Computed values

1. Nb12Ga6B5C (P-31m): revTPSS (remark: doubtful: it includes the strain energy of another functional's geometry) mixing enthalpy with respect to P63/mmc Nb2GaC and P63/mmc Nb2GaB -9.825 meV per atom
2. (11-20) NiSiP2 surface (P3m1), 6.9 Å film: HSE03 calculated band-gap energy 0.00 eV
3. (100) Zn3AuCa surface (I4mm), 8.1 Å film: GGA-PBEsol near-Fermi-level density of states (DOS, window half-width ≈ 0.2 eV) 0.486 states/eV per atom
4. Rh6Hf2C (Fm-3m): HSE12 calculated band-gap energy 0.00 eV
5. FeCd4OSe4 (I-4): GGA-PBEsol V/N 24.0 Å3/atom
6. TiZr3SeTe7 (P3m1), neutral Ti_{Te} (site 2 of 7), 36-atom cell: DFT-LDA near-Fermi-level density of states (DOS, window half-width ≈ 0.4 eV) 0.663 states/eV per atom
7. InLiSi2O6 (C2/c), Sb_{Si}, 1 in 8: DD-RSH-CAM calculated energy separation between the highest filled and lowest empty states 3.796 eV, net μ_spin per cell 1 Bohr magnetons, maximum local spin moment 0.366 Bohr magnetons
8. Zn4BeSe3Te2 (Imm2), Li_{Zn} (site 2 of 4), 1 in 12: DD-r²SCANH (remark: doubtful) net μ_spin per cell 0.000 Bohr magnetons, maximum local spin moment 0.000 Bohr magnetons
9. AuSr8As5 (I-4): RS-DDH calculated maximum gap around the Fermi energy 1.488 eV, calculated energy separation between the highest filled and lowest empty states 1.488 eV
10. V2Co2Zn (P4/mbm), (101) surface, 9.9 Å film: MACE-MPA-0 (machine-learned potential) surface energy γ 2.20 J m-2
11. Cs2CaSe2 (C2/c), P substituting for Se, 1 in 12: r2SCAN meta-GGA net μ_spin per cell 1 Bohr magnetons
12. AgY5S4 (C2/m): r2SCAN meta-GGA average nearest-neighbor distance around S (CN = 6) 2.788 Å
13. (100) RhTa surface (Pmma), 6.8 Å film: r²SCAN+rVV10 near-Fermi-level density of states (DOS, window half-width ≈ 0.2 eV) 1.184 states/eV per atom
14. (110) Rb2TeSe2 surface (Cmc21), 19.0 Å film: HSE06 hybrid DFT ionization potential 4.45 eV
15. Zr5Si3 (P-31m), Sb_{Si}, 1 in 18: HSEsol near-Fermi-level density of states (DOS, window half-width ≈ 0.4 eV) 0.366 states/eV per atom
16. Ga5PAs2Sb2 (Cm), (010) surface, 8.2 Å film: GGA-PBEsol E_vac − E_CBM 4.03 eV
17. GaIn5P3As3 (Cm), neutral F_{i}, 36-atom cell, from the pure elements: SevenNet-l3i5 (machine-learned potential) defect formation enthalpy ΔH_f -2.58 eV
18. Ca2In2Bi3, (001) film, about 10 Å thick ({0001} on the underlying hexagonal axes), with Tl for the outermost In: HSE06 hybrid DFT vacuum work function 3.87 eV
19. Ga2Al2ZnPd3Sr2 (I212121): PET-OMat-S (machine-learned potential) Hill shear modulus 16.77 GPa, VRH-averaged elastic modulus E 46.59 GPa, highest zone-center phonon frequency of the computed cell 259.2 cm⁻¹, mixing enthalpy with respect to P-4m2 Sr2Pd3ZnGa4 and P-4m2 Sr2Pd3ZnAl4 -0.080 meV per atom, ν_H 0.389, polycrystalline longitudinal elastic wave velocity v_l 3.905 km/s
20. ReLaK2N4 (I-4): DFT-LDA (remark: doubtful: it includes the strain energy of another functional's geometry) heat of formation -0.81 eV/atom
21. GaIn3TeSe3 (Pmn21), neutral Ga_{i}, 32-atom cell: r²SCAN+D3(BJ) maximum host-atom displacement 0.142 Å
22. V2TiHf4N7 (R3m): PET-OMat-S (machine-learned potential) (remark: not the ground state) heat of formation -1.56 eV/atom
23. (110) inverse Heusler CoFe2Ge surface, 4.0 Å film: PBEsol+DMFT largest persistent d-electron local moment in the paramagnet 2.534 Bohr magnetons, max. instantaneous d moment 2.755 Bohr magnetons
24. Y4As2SbBi (P2/m): GGA-PBEsol heat of formation -1.31 eV/atom